Computed values

Ir(C2H4)2/Ir(111) by rev-vdW-DF2 -> nearest-neighbor distance from adsorbate Ir to surface Ir 2.47 angstrom, closest C(ads)–Ir(surf) contact 2.17 angstrom, r_max(Ir–C), adsorbate-internal bonds 2.17 angstrom, max. C-C bond length (adsorbate) 1.49 angstrom